| Compound | Symmetry | System | Functional | Remark | Result |
|---|---|---|---|---|---|
| amorphous phase of In-Ga-Zn-O with 2:1:1 cation stoichiometry | - | O atom (bonded to 2 In and 1 Ga; 2.65 Å from the defect) at interstitial H (charge -1; as H on metal; nearest metals Zn at 1.6 Å, In at 2.1 Å, Ga at 2.7 Å, Zn at 2.8 Å and In at 3.2 Å) | DFT (r2SCAN) | such values missed their lab check; a learned potential made the glass; usually not the lowest form at this charge | oxygen-17 quadrupolar coupling C_Q 3.84 MHz; quadrupolar asymmetry parameter η_Q 0.83 |
| rs-Zn₀.₆₇Mg₀.₃₃O with 8.33 cation% Sr | - | zero pressure, one Zn₂₈Mg₁₆Sr₄O₄₈ SQS | r2SCAN+rVV10 | not checked against measurements | unit-cell dimension a 4.326 Å |
| InGaZnO₄ (amorphous, low density, 5.53 g/cm³) | - | Zn atom (bonded to 4 O at 1.91 to 2.02 Å), sample 8, generated by quenching, no defect introduced | r2SCAN with semicore states | such values missed their lab check; a learned potential made the glass | electric quadrupole interaction constant C_Q(⁶⁷Zn) 21.9 MHz |
| wurtzite AlN with B on 16.7% of the cation sites | - | (0001) film at -1% biaxial strain, one quasi-random Al40B8N48 cell, uniform polarization reversal through the layered hexagonal structure | r2SCAN+rVV10 | this method missed its lab check; real films switch at far lower fields | theoretical intrinsic coercivity from the steepest slope of the polarization-reversal path, forward 40.8 MV/cm; intrinsic coercive field for backward switching, from the steepest slope of the energy path 40.2 MV/cm |
| amorphous SiO2 with 4.1 OH per nm² | - | MoCl5 adsorbed on a full inhibitor layer of trimethoxy(phenyl)silane (bound by SiPh(OMe)3 + H* → SiC8H11O2* + CH4O; 2.1 per nm²), less one molecule per cell,, 1.45 nm² cell | transition-state theory on rev-vdW-DF2//r2SCAN+rVV10 | not checked against measurements; one patch of a glass that a learned potential made; the reference layer relaxed to a lower form; the slab has a lower form; with estimated vibrations | Arrhenius activation energy of molecular desorption at 400 °C 0.99 eV; log10 of the first-order rate constant for molecular desorption in s⁻¹ at 250 °C 8.1; log10 of the first-order rate constant for molecular desorption in s⁻¹ at 400 °C 10.3; log10 of the first-order rate constant for molecular desorption in s⁻¹ at 550 °C 11.6 |
| β-Si3N4 | P63/m | Al on Si's site next to Si on N's site, charge +4, Cs symmetry | RPBE at r2SCAN's lattice | - | smallest bond length r(Al–N) at the defect centre 1.845 Å |
| atomic Cl adsorbed on amorphous Si2N2O with 1.7 NH2, 3.4 OH and 3.4 NH per nm² | - | coverage 0.85 per nm² | ωB97M-V//r2SCAN+rVV10 | not checked against measurements; one small patch, and a learned potential made the glass; the surface is metastable, as it has a lower form | adsorbate binding energy E_b (more negative = stronger binding) -0.92 eV; energy of adsorption from half an isolated Cl₂ molecule 0.34 eV |
| amorphous phase of In-Ga-Zn-O with 2:3:1 cation stoichiometry | - | metal with a share of the trapped electrons at an O vacancy holding one H (charge -1; with two electrons trapped on metals) | HSE06 on r2SCAN geometries | such values missed their lab check, which had only other elements; a learned potential made the glass; most sites may ionize in a larger cell; some sites include a lasting rearrangement of the glass; most sites are probably less stable than at charge +1 | 5-site mean of the magnitude of C_Q = eQV_zz/h for In-115 where the atom in question is In 223 MHz; smallest absolute ¹¹⁵In quadrupole coupling constant C_Q among 5 sites where the atom is In 101 MHz; magnitude of the ¹¹⁵In NQCC C_Q, highest of 5 In-occupied sites 363 MHz; 1σ width of the distribution of indium-115 quadrupolar coupling (C_Q) magnitudes over 5 In sites 96 MHz |